Calculated properties

## Si, Pt–B defect pair (Pt_Si–B_Si), charge -1
r²SCAN results
remark: such values missed their lab check; one k-point can split like atoms by about 0.3 eV; the frozen core may make Si's shifts 10 to 20% too large
mean initial-state Si 2p binding energy shift of 2 atoms at 2.5 Å from the defect centre, relative to the pristine crystal: -0.23 eV
initial-state chemical shift of the silicon 2p binding energy for one atom 2.6 Å from the centre of the defect, referenced to the perfect lattice: -0.55 eV
mean initial-state Si 2p binding energy shift of 2 atoms at 3.0 Å from the defect centre, relative to the pristine crystal: 0.18 eV
initial-state chemical shift of the silicon 2p binding energy for one atom 3.2 Å from the centre of the defect, referenced to the perfect lattice: -0.32 eV
mean initial-state Si 2p binding energy shift of 4 atoms at 3.9 Å from the defect centre, relative to the pristine crystal: -0.34 eV
mean initial-state Si 2p binding energy shift of 2 atoms at 4.1 Å from the defect centre, relative to the pristine crystal: -0.28 eV